r2SCAN+U run on Cu2NpRuO8 (space group Cmmm) finished: average volume of copper atoms by Bader partitioning = 8.6 Å3, average volume of neptunium atoms by Bader partitioning = 14.0 Å3, average volume of ruthenium atoms by Bader partitioning = 9.6 Å3, average volume of oxygen atoms by Bader partitioning = 11.7 Å3
r2SCAN+U run on K3PuO4(OH)2·2H2O (space group P21/c) finished: average volume of potassium atoms by Bader partitioning = 19.1 Å3, average volume of plutonium atoms by Bader partitioning = 13.6 Å3, average volume of oxygen atoms by Bader partitioning = 16.9 Å3, average volume of hydrogen atoms by Bader partitioning = 1.8 Å3
r2SCAN+rVV10 run on ordered Ba0.25Ca0.75Br2 (space group R-3m) finished: average volume of barium atoms by Bader partitioning = 27.6 Å3, average volume of calcium atoms by Bader partitioning = 14.1 Å3, average volume of bromine atoms by Bader partitioning = 41.7 Å3
r²SCAN run on BaAgSi (space group P213) finished: average volume of barium atoms by Bader partitioning = 29.0 Å3, average volume of silver atoms by Bader partitioning = 27.1 Å3, average volume of silicon atoms by Bader partitioning = 26.2 Å3
r²SCAN run on CdSO4 (space group Cmcm) finished: average volume of cadmium atoms by Bader partitioning = 14.3 Å3, average volume of sulfur atoms by Bader partitioning = 3.6 Å3, average volume of oxygen atoms by Bader partitioning = 15.0 Å3
r²SCAN run on Mg8RuAg2 (space group Immm) finished: average volume of magnesium atoms by Bader partitioning = 7.7 Å3, average volume of ruthenium atoms by Bader partitioning = 59.2 Å3, average volume of silver atoms by Bader partitioning = 45.0 Å3
r2SCAN+U run on Na3MnF7 (space group Cm) finished: average volume of sodium atoms by Bader partitioning = 8.7 Å3, average volume of manganese atoms by Bader partitioning = 6.2 Å3, average volume of fluorine atoms by Bader partitioning = 15.6 Å3
r²SCAN run on PdAgAuIn (space group F-43m) finished: average volume of palladium atoms by Bader partitioning = 17.8 Å3, average volume of silver atoms by Bader partitioning = 16.1 Å3, average volume of gold atoms by Bader partitioning = 20.2 Å3, average volume of indium atoms by Bader partitioning = 15.8 Å3
r2SCAN+rVV10 run on La10Ge3Se7 (space group C2/m) finished: average volume of lanthanum atoms by Bader partitioning = 23.6 Å3, average volume of germanium atoms by Bader partitioning = 36.4 Å3, average volume of selenium atoms by Bader partitioning = 33.5 Å3
r2SCAN+rVV10 run on C14H20MnN2O10 (space group P-1) finished: average volume of nitrogen atoms by Bader partitioning = 11.0 Å3, average volume of hydrogen atoms by Bader partitioning = 3.9 Å3, average volume of manganese atoms by Bader partitioning = 10.0 Å3, average volume of carbon atoms by Bader partitioning = 8.9 Å3, average volume of oxygen atoms by Bader partitioning = 16.5 Å3
r²SCAN run on LaMg2Au2Zn2 (space group R-3m) finished: average volume of lanthanum atoms by Bader partitioning = 23.5 Å3, average volume of magnesium atoms by Bader partitioning = 7.1 Å3, average volume of gold atoms by Bader partitioning = 34.9 Å3, average volume of zinc atoms by Bader partitioning = 19.6 Å3
r²SCAN run on Nb2V4Co3N3 (space group C2/c) finished: average volume of niobium atoms by Bader partitioning = 13.9 Å3, average volume of vanadium atoms by Bader partitioning = 8.9 Å3, average volume of cobalt atoms by Bader partitioning = 13.8 Å3, average volume of nitrogen atoms by Bader partitioning = 9.6 Å3
r2SCAN+rVV10 run on RbBeCl3 (space group C2/m) finished: average volume of rubidium atoms by Bader partitioning = 27.2 Å3, average volume of beryllium atoms by Bader partitioning = 1.8 Å3, average volume of chlorine atoms by Bader partitioning = 31.9 Å3
r2SCAN+U+rVV10 run on Ti2IBr3 (space group Pmn21) finished: average volume of titanium atoms by Bader partitioning = 12.9 Å3, average volume of iodine atoms by Bader partitioning = 42.7 Å3, average volume of bromine atoms by Bader partitioning = 35.7 Å3
r²SCAN run on PtAsP (space group P21/c) finished: average volume of platinum atoms by Bader partitioning = 18.6 Å3, average volume of arsenic atoms by Bader partitioning = 17.5 Å3, average volume of phosphorus atoms by Bader partitioning = 15.9 Å3
r²SCAN run on U2PH2S (space group P-3m1) finished: average volume of uranium atoms by Bader partitioning = 19.0 Å3, average volume of phosphorus atoms by Bader partitioning = 22.9 Å3, average volume of hydrogen atoms by Bader partitioning = 6.1 Å3, average volume of sulfur atoms by Bader partitioning = 22.2 Å3